Calculated properties

Calculations on the aqueous cleavage of the Si-O bond of Si(OH)3-OH by H2O2 (keeping its O-O bond) (3 further explicit waters, etchant at 1 mol/L, associative path) with PBE0-D3(BJ)/SMD//B3LYP-D4 (remark: this method missed its lab check; in ωB97M-V/SMD it lies below a neighboring minimum, so is no barrier from that side) yield a free energy of TS1 (Si–O formation with H transfer) relative to the isolated reactants at 25 °C of 69.7 kJ/mol and a Gibbs energy ΔG of transition state 2 (transfer of hydrogen) relative to the infinitely separated reactants at 25 °C of 67.3 kJ/mol.

With r²SCAN, we obtain for interstitial oxygen in amorphous indium gallium zinc oxide (In:Ga:Zn = 10:1:1) (charge -2, as an oxide ion, with O bonded to Ga at 1.98 Å, In at 2.09 Å, In at 2.19 Å, In at 2.54 Å) (remark: a learned potential made the glass) a highest local vibrational mode frequency of the defect (harmonic, frozen host) of 564 cm-1 and a Bader charge of that O of -1.31 e.

Calculations on the gas-phase ion-pair formation e⁻ + IrO(OH)2 → IrO(OH)⁺ + OH⁻ + e⁻ with ωB97M-V//ωB97X-D3(BJ) (remark: not checked against measurements) yield a thermodynamic energy threshold E_thr at 0 K of 10.91 eV.

Calculations on H_i point defect near the interface of a-Al2O3 on a-InGa3Zn2O8 (1.4 Å into the amorphous InGa3Zn2O8 from interface 2, bonded to 1 O at charge +1, bonded to 2 Ga at charge -1) with HSE (remark: one site in one model; one charge is only metastable; this method missed its lab check) yield an ε(+1/0) − E_VBM, a-InGa3Zn2O8 of 5.38 eV, a (+1/0) charge transition level below the CBM of amorphous InGa3Zn2O8 of -2.52 eV, an ε(+1/0) − E_VBM, a-Al2O3 of 5.00 eV and a (+1/0) charge transition level below the CBM of amorphous Al2O3 of 0.44 eV.

Calculations on the removal of one surface atom as CO2(g) on 4H-SiC(0001), with one H on each top Si atom, after adsorbing 2.0 O per nm² (0.98 nm² cell) with HSE06//r2SCAN+rVV10 (remark: not checked against measurements; a rebuilt layer, which a real surface needn't reach; an upper bound; on the hexagonally stacked one of this polytype's two terraces) yield an E_removal (easiest site found, any ligands from the surface) of 7.10 eV.

Calculations on an isolated pair of neutral Mg and Ni atoms (lowest electronic state found, relative to the separate atoms) with scalar-relativistic ωB97M-V (remark: not checked against measurements) yield an interaction energy at a separation of 1 Å of 52.10 eV, an interaction energy at a separation of 1.1 Å of 32.23 eV, an interaction energy at a separation of 1.2 Å of 20.38 eV, an interaction energy at a separation of 1.3 Å of 13.14 eV, an interaction energy at a separation of 1.4 Å of 8.587 eV and an interaction energy at a separation of 1.5 Å of 5.635 eV.

With optB88-vdW//rev-vdW-DF2, we obtain for the reaction CH* → C* + H* on Al/Sc-terminated Al3Sc(111) precovered with 14.6 N per nm² (1.16 nm² cell) (remark: the same calculation in rev-vdW-DF2 missed its lab check on clean surfaces' barriers; the surface itself rearranges; the layer rearranges into a higher form than its reference, and a lower one may exist; the layer rearranges into a lower form than its reference; the layer has a lower arrangement that the search missed; the barrier may be too high, as the path starts above the reactants' lowest state; counts from the reactant's rearranged layer; may include a further rebuilding of the surface) an E_a of the reverse step, with the products adsorbed apart as the reference of 2.88 eV.

With ωB97M-V/SMD//B3LYP-D4, we obtain for the aqueous cleavage of the Sb-O bond of Sb(OH)2-OSb(OH)2 (a cluster model of the native oxide of a III-V compound of Sb) by HF (3 further explicit waters, etchant at 1 mol/L, associative path) (remark: this method missed its lab check) an activation free energy at 25 °C (largest rise from the reactants or any earlier minimum, on or off the pathway) of 46.9 kJ/mol, a per-bond log10 TST rate (rate in s⁻¹) for 1 M etchant at T = 25 °C of 4.6 and a log_10 of the per-bond second-order Eyring rate constant (M⁻¹ s⁻¹) at 25 °C in the dilute limit of 6.0.